Calculated properties

In5AlN3As3 [P3m1] | PBEsol | ΔH$_{f}$: 0.1 eV atom⁻¹
BiNa$_{2}$RbIn$_{3}$As [No. 156] | PET-MAD-S 1.6 (machine-learned potential) | ΔH$_{f}$: -0.2 eV atom⁻¹
ScZn3AlO6 [R3m] | PBEsol | ΔH$_{f}$: -2.3 eV atom⁻¹
Sn$_{3}$NbSSe$_{7}$ [No. 156] | LDA | ΔH$_{f}$: -0.4 eV atom⁻¹
Ir$_{3}$Ca$_{2}$As$_{4}$ [No. 99] | MACE-MPA-0 (machine-learned potential) | ΔH$_{f}$: -0.6 eV atom⁻¹
Mg2Hg6S5Se3 [P3m1] | PBEsol | ΔH$_{f}$: -0.5 eV atom⁻¹
Nb3Mo2WC2N4 [Cm] | r2SCAN | ΔH$_{f}$: -0.6 eV atom⁻¹
Ag$_{3}$Te$_{6}$BrCl$_{2}$ [No. 1] | r2SCAN (remark: doubtful: it includes the strain energy of another functional's geometry) | ΔH$_{f}$: -0.2 eV atom⁻¹
Hf3Cu4SiGe [P-6] | AM05 (remark: doubtful: it includes the strain energy of another functional's geometry) | ΔH$_{f}$: -0.5 eV atom⁻¹
Al$_{5}$CuRu$_{4}$ [No. 123] | PBEsol | ΔH$_{f}$: -0.6 eV atom⁻¹
Ga$_{5}$In$_{2}$Sb$_{7}$ [No. 160] | PET-OMat-S+D3(BJ) (machine-learned potential) | ΔH$_{f}$: -0.1 eV atom⁻¹
Pd$_{5}$FeV$_{2}$ [No. 115] | MACE-MPA-0 (machine-learned potential) | ΔH$_{f}$: -0.2 eV atom⁻¹
LuCrO4 [I41/amd], spins ferromagnetic | optPBE-vdW (remark: doubtful: it includes the strain energy of another functional's geometry) | ΔH$_{f}$: -2.8 eV atom⁻¹
ZnRh$_{4}$Zr$_{2}$Sc [No. 166] | r2SCAN | ΔH$_{f}$: -0.9 eV atom⁻¹
Cu$_{2}$BeGeS$_{4}$ [No. 82] | SOGGA | ΔH$_{f}$: -0.5 eV atom⁻¹
RhV$_{7}$ [No. 139] | LAK (remark: doubtful: it includes the strain energy of another functional's geometry) | ΔH$_{f}$: -0.2 eV atom⁻¹